Computed values

Calculations on trigonal TaSn₂S₆ (space group P3̄m1) with PBE+D3(BJ) yield a theoretical density of 5.340 g/cm³, an average nearest-neighbor distance of 2.537 Å, a cell parameter a of 3.554 Å, a lattice parameter c of 17.36 Å and an average nearest-neighbor distance at the 6-coordinate Ta site of 2.510 Å.

Calculations on monoclinic WMo₃S₄Te₄ (space group Pm) with rev-vdW-DF2 yield a reciprocal of the direction-averaged inverse hole effective mass of 1.288 mₑ.